DFT results

LaTbS3 (Pnma)
functional: r2SCAN
distance to the next valence band: 0.00 eV

monoclinic MgZr4(PO4)6 (Pc)
functional: HSE06
theoretical band gap: 6.37 eV